PET-OMat-S (machine-learned potential) run on bridgmanite (MgSiO3) (Pnma), at 2.5 GPa finished: relative enthalpy ΔH vs. the Cm polymorph = -160.2 meV per atom
HSE06 run on β-MnO2 (P42/mnm), +2.4% biaxial strain in the (001) plane finished: net spin moment = 0.00 Bohr magnetons per atom